Simulation summary

[GGA-PBE] Pt2GeSi (#11): density of states within about 0.4 eV of the Fermi level = 0.260 states/eV per atom
[LDA] HfTi2Nb3N6 (#25): density of states within about 0.4 eV of the Fermi level = 0.412 states/eV per atom